Crystal; Symmetry; System; Theory; Remark; Result
C2H6Zn; P2_1/c, no. 14; at 3 GPa; HSE06+D3; -; calculated direct band gap 5.543 eV
Ag3ScAs2O8; C2/m, no. 12; (100) in-plane biaxial strain of +2.4%; MS2; -; electron effective mass 0.38 m_e
MgV2S4; Pnnm; -; SOGGA; doubtful; electron effective mass 0.82 m_e
CrCs3O8; I-42m, no. 121; -; TM; -; "maximum site-projected spin moment 1.150 μB; median optical transition energy 8.502 eV"
GaMn3Hf2; R-3m, no. 166; at 5 GPa; PBEsol; -; DOS near EF (about ±0.2 eV) 0.928 states/eV per atom
Sn2FeBa3O9; P-3m1, no. 164; at 2.5 GPa; PBEsol; -; "DOS near EF (about ±0.4 eV) 0.141 states/eV per atom; spin polarization P close to the Fermi level 30.79 %; maximum site-projected spin moment 3.027 μB"
GaRh2Mn; Fm-3m, no. 225; spin-parallel state; PBEsol; -; atomic volume 13.3 Å³/atom
ScYSe2O6F2; Pm, no. 6; (010) in-plane biaxial strain of +1.6%; HSE06+BSE; -; "exciton binding energy (lowest direct state) 1.322 eV; lowest dipole-allowed exciton energy 4.028 eV; index of refraction n at a wavelength of 589 nm accounting for electron-hole attraction 1.898"
Nb2AuCuAg4Te8; I-4m2, no. 119; at 3 GPa; r2SCAN; -; atomic volume 28.5 Å³/atom
Al3B4P5As2; Imm2; -1.5% biaxial strain in the (010) plane; rMS-RPBEl; -; "E_strain 5.822 meV/atom; avg. in-plane stress (+ = tension) -3.990 GPa"
Mn2Pt10AsP; I4/mmm; spins ferromagnetic; r2SCAN; -; "DOS near EF (about ±0.4 eV) 0.429 states/eV per atom; spin polarization P close to the Fermi level 22.02 %; maximum site-projected spin moment 4.283 μB"
Cs2PbTe2; Ibam; +1.2% biaxial strain in the (001) plane; PBEsol; doubtful; directionally averaged hole effective mass (harmonic mean) 0.904 m_e
TaInCd2O6; R3, no. 146; -; PBEsol; -; electron effective mass 0.29 m_e
Zn4HgS2Se3; R3m, no. 160; (10-10) in-plane biaxial strain of -2.4%; HSE06; -; (10-10) out-of-plane strain 2.198 %
Ga2SeS; P2/m, no. 10; uniaxial [010] strain of +1%, laterally clamped; PBEsol; -; "average nearest-neighbor distance 2.395 Å; shortest Ga–X distance (X in the first shell) 2.366 Å; maximum distance from Ga to its first-shell neighbors 2.525 Å"
Ti2ZrMoSe8; C2/m; -1.5% biaxial strain in the (100) plane; r2SCAN+rVV10; -; atomic volume 22.3 Å³/atom
In5B2N5P2; R3m, no. 160; -; r2SCAN+rVV10; -; heat of formation 0.29 eV per atom
Pb2Zn2KRb3; Pm, no. 6; under biaxial strain of -2.25% in the (001) plane, other dimensions fixed; CAM-B3LYP; -; calculated direct band gap 3.079 eV
ScHf2N; P6_3/mmc, no. 194; -; r2SCAN; -; atomic volume 17.6 Å³/atom
SnZrCa2PN3; Pm, no. 6; -; PBEsol; -; heat of formation -0.87 eV per atom
Cu4TaHf3; P4/mmm, no. 123; -; PBEsol; -; "cell length a 3.177 Å; unit-cell edge length c 12.55 Å; density 12.72 g/cm³; average nearest-neighbor distance 2.727 Å"
Cr2NbSe5S; Cm, no. 8; uniaxial strain ∥ [010]: -0.5%; PBEsol+DMFT; -; "max. long-lived d moment (PM state) 2.765 μB; max. d-shell μ_inst 3.106 μB"
C18H8B2N4O4; P-1; at 1 GPa; rVV10; without LO-TO splitting; ω_max(Γ) 3182 1/cm
Al3GaSb4; P-43m, no. 215; -; PBEsol; -; calculated band gap 0.42 eV
Ga2InMgBa; F222, no. 22; -; PBEsol; -; atomic volume 24.7 Å³/atom
RuTa8; I4/mmm, no. 139; -; OFR2; -; DOS near EF (about ±0.2 eV) 0.986 states/eV per atom
GaSc5N6; C2/m, no. 12; (001) in-plane biaxial strain of +2%; PBEsol; doubtful: the gap is so narrow that the bands may be inverted; electron effective mass 0.28 m_e
CdNi2Pd; P4/mmm, no. 123; -; PBEsol; -; "c12 151.0 GPa; c13 147.1 GPa; c33 193.1 GPa; c44 87.16 GPa; maximum site-projected spin moment 0.452 μB; νH 0.348"
A7 P; R-3m; +1% uniaxial strain along [1-100]; LDA; -; "DOS near EF (about ±0.2 eV) 0.175 states/eV per atom; average vF 6.256 10⁵ m/s"
CrPd2; P21/m; +1.2% biaxial strain in the (001) plane; r2SCAN; -; calculated band gap 0.00 eV
Ga3Sc6Cd2Mg; C2/m, no. 12; -; r2SCAN+SOC; -; heat of formation -0.46 eV per atom
Cu3AgNb4O12; P1; at 2.5 GPa; PET-OMat-S (machine-learned potential); -; atomic volume 11.6 Å³/atom